Calculated properties

At the DFT (PBE) level, B1 niobium carbide shows a bulk modulus of 302 GPa. In experiments on it, the bulk modulus is 307 GPa (initial value from lattice parameter compression, shock-based marker pressure scale, high-pressure X-ray diffraction).